Computed values

When Se replacing O in beta-Ga2O3 [#12] (O site of threefold coordination bonded to two octahedrally coordinated Ga, +2 charge state, Se displaced off the lattice site) is calculated with r²SCAN, the 3rd shortest Se–Ga distance, counting neighbors of Se and of its unrelaxed position is 2.70 Å and the stretching constant k(Se–Ga) for the 3rd nearest Ga among atoms neighboring Se or its starting site is 2.2 eV/Å².